TM gives Hg₂Pb₃SeTe₄ (R3̄m) a cell volume per atom of 30.1 Å³ per atom.
PBEsol gives Zn₃Pt₃ZrHf₂ (Amm2) a density of states within about 0.4 eV of the Fermi energy of 0.597 states/eV per atom, a highest zone-center phonon frequency of the computed cell of 213.0 1/cm and an alloy formation enthalpy from the P6̄2m parent compounds ZrPtZn and HfPtZn of -0.184 meV atom⁻¹.
r²SCAN+D3(BJ)-ATM predicts that CdZn₃O₂Se₂ (C2) (remark: doubtful) has an average ε∞ of 6.385 and a directionally averaged long-wavelength refractive index of 2.527.
SOGGA gives Ga₂CuLa₃ (P4/mmm) a cell volume per atom of 24.3 Å³ per atom.
r2SCAN gives MgRuAgSi (F-43m) a density of states within about 0.2 eV of the Fermi energy of 0.465 states/eV per atom, a mean magnitude of the group velocity on the Fermi surface of 6.337 10⁵ m/s, a Drude ħω_p (rms average over x, y and z) of 6.151 eV and a directionally averaged resistivity–mean free path product of 9.302 10⁻¹⁶ Ω m².
evGW@r²SCAN gives GeSi₃ (R3m) a calculated band gap of 1.16 eV.
r2SCAN gives SnTiS₄ (P222₁) a cell length a of 5.687 Å, a unit-cell parameter b of 10.10 Å, a unit-cell edge length c of 5.665 Å, a density ρ of 3.008 g cm⁻³ and a mean nearest-neighbour (NN) spacing of 2.319 Å.
HISS predicts that AuCuBa₂O₄ (P4/mmm) has a calculated band gap of 0.00 eV.
PET-OMat-S (machine-learned potential) gives CuPN2 (I-42d) a cell volume per atom of 9.8 Å³ per atom.
PBEsol gives Mg6Tl2N (Fm-3m) a formation energy of -0.26 eV atom⁻¹.
r2SCAN gives RhFeBaP₂ (I4̄m2) (ε = +1% along [001], all other strain components zero) (remark: without LO-TO splitting) a highest optical phonon frequency at Γ of 398 1/cm.
PET-OMat-S (machine-learned potential) predicts that V₃NbCo₄ (I4/mmm) has a transverse wave speed cT in a polycrystalline solid of 2.828 km/s and a Debye characteristic temperature from elastic data of 409.8 K.
r²SCAN+D3(BJ) gives AlAsO₄ (aluminum arsenate) (I4₁/amd) a calculated band gap of 3.81 eV.
HSE06+D3(BJ) gives ReTaS₃Te (P3m1) a cell volume per atom of 19.1 Å³ per atom.
PBEsol gives NbBiSr₂O₆ (C2/m) an average electron effective mass of 0.47 m₀.
M06-2X predicts that AgAlO₂ (silver aluminate) (P6₃/mmc) (+1.5% (112̄0) biaxial strain) has a calculated Eg^dir of 7.368 eV.
r2SCAN predicts that Hf2CSn (R-3m) has a density of states within about 0.2 eV of the Fermi energy of 0.434 states/eV per atom, a mean magnitude of the group velocity on the Fermi surface of 5.876 10⁵ m/s, a Drude ħω_p (rms average over x, y and z) of 5.350 eV, a ħω_p,ab of 6.138 eV, an ωp ∥ c of 3.245 eV and a directionally averaged resistivity–mean free path product of 12.16 10⁻¹⁶ Ω m².
r2SCAN predicts that CdZn3S4 (Amm2) (+1.6% biaxial strain in the (001) plane) has a minimum optical phonon frequency ω_min at the Γ point (imaginary modes negative) of 54.26 1/cm, an average ε∞ of 5.480 and a directionally averaged long-wavelength refractive index of 2.341.
r2SCAN gives WRu2Ag (Cmcm) a cell volume per atom of 14.8 Å³ per atom.
PBEsol gives InTi₅ (P6̄2m) a minimum optical phonon frequency ω_min at the Γ point (imaginary modes negative) of 116.8 1/cm.
optB88-vdW gives corundum vanadium sesquioxide a magnetization M of 0.44 μB per atom.
PBEsol gives NaLaSe2 (R-3m) (remark: without LO-TO splitting) a highest optical phonon frequency at Γ of 177 1/cm.
HSE06 predicts that K5CuSb2 (R-3m) has a calculated band gap of 1.41 eV.
r2SCAN gives TiC (titanium carbide) (P6/mmm) an out-of-plane (c-axis) ρλ product of 12.39 10⁻¹⁶ Ω m².
r²SCAN+SOC predicts that Ti₄Si₃Pt (Cmmm) (constrained to the Ti₄Si₃Ge lattice) has a density of states within about 0.2 eV of the Fermi energy of 0.866 states/eV per atom.
HISS gives Sn₂Pb₂HgTe₅ (Imm2) (remark: doubtful: this method may have relaxed the cell to another structure than the given one) a density of states within about 0.2 eV of the Fermi energy of 0.106 states/eV per atom.
WC gives NbZrCO (P4/mmm) a calculated band gap of 0.00 eV.
r2SCAN gives HgCd₂MgS₄ (Amm2) an average electron effective mass of 0.15 m₀.
rev-vdW-DF2 predicts that Ca₄Sr₂TeSeS₄ (C2) (remark: doubtful: it includes the strain energy of another functional's geometry) has a formation energy of -2.19 eV atom⁻¹.
r²SCAN+D3(BJ) predicts that Zr₃TiSSe₇ (P3m1) (+1% (0001) biaxial strain) has a cell volume per atom of 24.7 Å³ per atom.
rVV10 gives NbTlOBr₄ (C2) a minimum optical phonon frequency ω_min at the Γ point (imaginary modes negative) of 28.23 1/cm.
HSE06 predicts that Zr₂Ta (P6/mmm) has a calculated band gap of 0.00 eV.